r²SCAN predicts that Hf3Ge (Pm-3m) has a mean atomic volume of 19.7 Å3/atom.
r²SCAN predicts that Ga2O3 (Pbcn) (+2% uniaxial strain along [001]) has a lowest optical-branch frequency at the BZ center (negative for an imaginary mode) of 135.9 cm^-1.